Computed values

Al$_{2}$Te$_{3}$ (Cc) by r2SCAN+rVV10 => ΔE$_{f}$ -0.5 eV atom⁻¹; vs measured: Al2Te3 (phase not stated): formation enthalpy = -78 kcal/mol (298 K, combustion microbomb calorimetry)